gas-phase reaction YCl2(NHtBu) → YCl2 + NHtBu by a collision-limit estimate on ωB97M(2)//PBE0-D3(BJ) (remark: not checked against measurements) → upper bound on log10(k∞/s⁻¹) at 200 °C -24.3, upper bound on log10(k∞/s⁻¹) at 300 °C -16.6, upper bound on log10(k∞/s⁻¹) at 400 °C -11.2
TiSi2 in Fddd, Al on Ti's site at the stacking fault on (001), with a shift of 1/4[110], axes b < a < c by PBEsol on r²SCAN geometries (remark: not checked against measurements) → E_seg at the site nearest the fault plane, negative for binding -0.191 eV
one Ga atom on free-standing monolayer 1H-TaS2 with two S vacancies, one in each face and as close as they can be by r²SCAN+rVV10 on rev-vdW-DF2 geometries (remark: not checked against measurements; noisy, as this method makes the sheet falsely magnetic) → activation energy for penetration of the sheet from the site where it lands 0.90 eV
bcc Mo(110)/Mo(110) interface with 12.5 × 10¹⁴ F atoms/cm² between the two sides, bottom-to-top order, close-packed directions parallel by LAK + Landauer transport (remark: the same calculation in r2SCAN missed its lab check on sharp joins of pure metals; an idealized interface; a lower structure may exist) → resistance-area product 1.42 fΩ m², average probability of electron reflection 61.3 %, specific Landauer conductance (per unit area) 0.4318 ×10¹⁵ S/m²
4H-CSi, substitutional F impurity at the C site, 4H polytype, charge +2, spin 1/2, on the quasi-cubic site of C, about Cs symmetry, nucleus: Si with 4 C at 1.87 to 1.89 Å, 3.08 Å from the atom with the most spin by r²SCAN on HSE06 geometries (remark: this charge is never the stable one; the isotropic part lacks core polarization) → ²⁹Si a_iso -27.0 MHz, silicon-29 dipolar hyperfine coupling constant (A∥ − A_iso)/2 -0.77 MHz
gas-phase reaction Si(CH3)3(OCH3) + cyclo[OSiH2OSiH2OSiH2OSiH2] → Si(CH3)3(OSiH2OSiH2OSiH2OSiH2OCH3), second reactant: a molecular model of a siloxane ring of four Si; surface modeled: silica by transition-state theory with Eckart tunneling on PW6B95-D3(BJ)//ωB97X-D3(BJ) (remark: not checked against measurements) → log10 of the high-pressure-limit rate constant (cm³ molecule⁻¹ s⁻¹) at 100 °C -31.0, log10 of the high-pressure-limit rate constant (cm³ molecule⁻¹ s⁻¹) at 200 °C -28.1, log10 of the high-pressure-limit rate constant (cm³ molecule⁻¹ s⁻¹) at 300 °C -26.2, log10 of the high-pressure-limit rate constant (cm³ molecule⁻¹ s⁻¹) at 400 °C -24.8
AuNa2 in I4/mcm, at the r2SCAN equilibrium geometry by HSE06 + Boltzmann transport with a constant mean free path (remark: the same calculation in r2SCAN missed its lab check; so anisotropic that a polycrystal's value can lie far from the mean) → effective carrier density derived from the magnitude of the averaged Hall coefficient at 295 K 3.61 ×10²² cm⁻³, Hall mobility per nm of mean free path at 295 K 1.12 cm²/(V s)
Zr5Pb3Sn in P63/mcm, r2SCAN structure by PBEsol + Boltzmann transport with a constant mean free path (remark: the same calculation in r2SCAN missed its lab check; so anisotropic that a polycrystal's value can lie far from the mean) → ordinary low-field Hall coefficient R_H for B ∥ a at 295 K (negative for electrons) -0.153 ×10⁻¹⁰ m³/C, ordinary weak-field Hall coefficient at 295 K with the field along the c axis (negative for electron-like carriers) 9.11 ×10⁻¹⁰ m³/C, directionally averaged low-field Hall coefficient R_0 at T = 295 K 2.93 ×10⁻¹⁰ m³/C
unsupported 4-cation-layer (001) slab cleaved from ferroelectric o-ZrO2 (Pca21), polarized along c, with OH⁻ and H⁺ bound to the positive and negative surfaces respectively, each at a coverage of 1 per 27 Å² by r²SCAN on r²SCAN+rVV10 geometries (remark: not checked against measurements) → surface energy γ (mean of both faces, relative to the crystal and free H2O at 0 K) 1.22 J/m2, E_form from bulk monoclinic P21/c and free molecular H2O at 0 K 557.0 meV per cation, bulk energy of the parent phase with respect to monoclinic P21/c bulk 50.0 meV per cation
B4 OZn, complex of a substitutional Li impurity at the Zn site and a substitutional N impurity at the O site, charge -1, C3v symmetry, local vibrational mode: the 4th highest of 4, in a phonon gap by r²SCAN (remark: its lab check passed, but had no case like this) → wave number within the harmonic approximation 319 cm⁻¹
an extra Cu atom in organosilicate glass (SiCOH) with one methyl group to each Si, charge +1, mean over cells by PBEsol on r²SCAN geometries (remark: not checked against measurements; the glass is a bond-switching model; a saddle is unconfirmed) → overall barrier to travel 10 Å from the most stable position 0.93 eV
the Σ43 (556)[1-10] symmetric tilt grain boundary in bcc Ta by RPBE (remark: not checked against measurements; a lower structure may exist; may depend on the cell's size) → separation energy 3.94 J/m2
NH* on Si-terminated CoSi2(111) precovered with 16.1 Si*/nm², 1.12 nm² surface supercell by rev-vdW-DF2 → shortest interfacial N–Si bond, adsorbate N to surface Si 1.70 Å, intra-adsorbate N–H bond length 1.02 Å
clean TiC(100) surface with an adsorbed Ir_6 cluster, no reaction with the surface by PBEsol (remark: the same calculation in r2SCAN+rVV10 missed its lab check; a larger cell may hold a lower, longer shape) → energy of the heaped or upright form less the flat-lying form 1.18 eV
bulk diffusion of Cd in fcc Cu by r²SCAN (remark: this method missed its lab check) → E_a (diffusion, incl. any defect formation) 1.72 eV
ordered In0.125Al0.875N in Cm, substitutional Ti impurity at the Al site, atomically ordered alloy, substitution at the 4b Wyckoff site, 4 neighbouring N atoms, average site–N distance 1.90 Å by HSE06 → r_min(Ti–N), charge state q = +1 1.90 Å, displacement of Ti from the lattice site in charge state +1 0.03 Å, r_min(Ti–N), charge state q = 0 1.98 Å, displacement of Ti from the lattice site in charge state 0 0.08 Å